DFT results

compound, system, theory, remark, "common logarithm of the fraction of sites occupied by the intact molecule at equilibrium at 250 °C, disregarding reactions"
"methylated a-SiO2 representing SiOCH, with surface densities of 2.8 nm⁻² for Si-CH3 and 1.4 nm⁻² for OH", "H2 adsorbed on a full inhibitor layer of methanesulfonic acid (bound by MeSO3H + OH* → CH3SO3* + H2O; 0.7 per nm²), cell footprint 1.45 nm², gas pressure set to 10 Pa", transition-state theory on rev-vdW-DF2//r2SCAN+rVV10, r2SCAN+rVV10 missed its lab check on layers' densities and losses; one patch of a glass that a learned potential made; the slab may have a lower form, -6.7